DFT results

Ga2Zn3Mn2 (Pnma) was studied in DFT (PBE), where its volume per atom equals 15 Å³ per atom.